Simulation summary

We ran optB88-vdW//rev-vdW-DF2 on the surface step Co(CO)2(ads) → Co(CO)(ads) + CO(ads) on Al/Co-terminated CoAl(110) with a preadsorbed AlCl coverage of 5.5 nm⁻² (0.91 nm² cell) (remark: the same calculation in rev-vdW-DF2 missed its lab check on clean surfaces' barriers; no saddle, as the path falls straight to the products) and found that its energy of the proposed path's top above the separately adsorbed products is 0.31 eV.